Calculated properties

formula; space group; theory; R at λ = 450 nm [%]; R at λ = 550 nm [%]; R at λ = 633 nm [%]; R at λ = 650 nm [%]
Ag3Au12Sn; P4/mmm, no. 123; r2SCAN; 52; 63; 82; 84
SrPd; Pnma, no. 62; r2SCAN; 42; 44; 47; 49
V2PdGa; P4/mmm, no. 123; r2SCAN; 54; 53; 49; 50
HfRu4Zn2Ge; P4/mmm; r2SCAN; 45; 40; 46; 47
Ca2AuZn5; Cmcm, no. 63; r2SCAN; 71; 75; 75; 75
YSc2Al2; Cmcm, no. 63; r2SCAN; 52; 58; 58; 58
La3P2S; P-3m1, no. 164; r²SCAN+rVV10; 28; 28; 25; 24
Fe2IrSi; P4mm, no. 99; r2SCAN; 47; 56; 61; 62